| Crystal | Symmetry | Functional | Computed energy gap [eV] |
|---|---|---|---|
| monoclinic VCr3Al | Cm, no. 8 | hybrid DFT (HSE06) | 0.00 |